First-principles data

Cu2CdGeTe2Se2 (C2) was studied in DFT-r2SCAN, where its bulk modulus K equals 57 GPa.
CdZn₂Se₃ (No. 44) was studied in r²SCAN+rVV10, where its bulk modulus K equals 63 GPa.
Within DFT-r2SCAN, sodium triniobate (No. 59) is found to have a bulk modulus K of 68 GPa.
Within DFT-r2SCAN, MgRuO₄ (No. 14) is found to have a bulk modulus K of 152 GPa.
Cu₃Ag₂ (No. 129) was studied in DFT-r2SCAN, where its bulk modulus K equals 128 GPa.
Within r²SCAN+rVV10, Sc₂SbP (No. 194) is found to have a bulk modulus K of 87 GPa.
InTiN2 (R-3m) was studied in DFT-PBEsol, where its bulk modulus K equals 200 GPa.
Within r²SCAN+D4, germanium monosulfide (No. 63) is found to have a bulk modulus K of 26 GPa. As measured, GeS (alpha-SnS type, Pnma) has a bulk modulus of 40.7 GPa.